WS$_{2}$:Nb ([Nb] = 10^20.7 cm⁻³, growth temperature 1100 °C, anion share 0.85) | VASP (PBEsol) (remark: in holes, at the solubility limit) | base-10 logarithm of the doping limit per cm³: 20.95
Zr2Ir6B [Fm-3m] | DFT-r2SCAN | E$_{form}$: -0.89 eV atom⁻¹